Computed values

Task: estimate the r²SCAN result for HfBeF$_{6}$ (C2/c).
Answer: average volume per atom 13.2 A^3/atom